First-principles data

free-standing (100) nanosheet of β-Ga₂O₃ (C2/m) containing 6 layers of cations, indexed on a 12.2 × 3.0 × 5.8 Å cell, 2×1 cell, with 4 H2O taken up on each face per 35 Å² cell / r2SCAN+rVV10 (remark: not checked against measurements) / effective coordination number in cation layer 1 (counted from the surface, mean of both faces): 4.7 / effective coordination number in cation layer 2 (counted from the surface, mean of both faces): 4.9 / effective coordination number in cation layer 3 (counted from the surface, mean of both faces): 4.9